DFT results

We ran MACE-MPA-0 (machine-learned potential) on silicon(IV) oxide (P21/c) (biaxially strained by +1.5% in the (100) plane, cell otherwise fixed) and found that its energy relative to the unstrained structure is 1.436 meV/atom and its mean in-plane stress (negative in compression) is 0.966 GPa. We ran r²SCAN on InAl4PAs4 (R3m) (+0.75% uniaxial strain along [0001]) and found that its energy relative to the unstrained structure is 0.550 meV/atom and its uniaxial stress σ (positive in tension) is 1.004 GPa.